Simulation summary

According to WC, PdCuSb$_{2}$ (P$\bar{3}$m1, No. 164) has a heat of formation of -0.2 eV atom⁻¹.

At the PBEsol level, GeSi$_{3}$C$_{3}$Sn (Amm2, No. 38) shows a heat of formation of 0.2 eV atom⁻¹.

At the PBEsol level, SbAlNP (P222$_{1}$, No. 17) shows a heat of formation of -0.1 eV atom⁻¹.

According to LDA, Pt$_{3}$SSe$_{2}$Te$_{3}$ (P3m1, No. 156) (remark: doubtful: it includes the strain energy of another functional's geometry) has a heat of formation of -0.3 eV atom⁻¹.

According to PBEsol, Pb$_{4}$S$_{3}$Se (P4/mmm, No. 123) has a heat of formation of -0.5 eV atom⁻¹.

At the HSE06 level, Mn$_{3}$Pd$_{2}$PtNi$_{6}$ (C2/m, No. 12) (remark: doubtful: the cell isn't fully relaxed) shows a heat of formation of -0.4 eV atom⁻¹.

According to PBEsol, Ti$_{6}$Ga$_{2}$As (P$\bar{6}$2m, No. 189) has a heat of formation of -0.6 eV atom⁻¹.

According to PBEsol, BaBiSbO$_{6}$ (P312, No. 149) has a heat of formation of -1.7 eV atom⁻¹.

At the HSE06 level, Al$_{2}$SiTe (I$\bar{4}$2d, No. 122) (remark: doubtful: it includes the strain energy of another functional's geometry) shows a heat of formation of -0.2 eV atom⁻¹.

According to HSE06, TiNbTa$_{4}$C$_{6}$ (C2/m, No. 12) has a heat of formation of -0.8 eV atom⁻¹.

At the rMS-RPBEl level, BaGaAlS$_{4}$ (P4/nbm, No. 125) shows a heat of formation of -1.4 eV atom⁻¹.

At the MACE-MPA-0 (machine-learned potential) level, Y3LuGa2B2 (Cm) shows a heat of formation of -0.3 eV atom⁻¹.

At the HSE06 level, Hg$_{5}$Sn$_{3}$Se$_{8}$ (R$\bar{3}$m, No. 166) shows a heat of formation of -0.2 eV atom⁻¹.

At the rVV10 level, CaPS3 (R-3) shows a heat of formation of -1.2 eV atom⁻¹.

At the r2SCAN+D3(BJ) level, BaRh$_{2}$Cu (R$\bar{3}$m, No. 166) shows a heat of formation of -0.1 eV atom⁻¹.

At the vdW-DF3-opt1 level, Ag$_{3}$NbS$_{2}$TeSe (Cm, No. 8) shows a heat of formation of -0.4 eV atom⁻¹.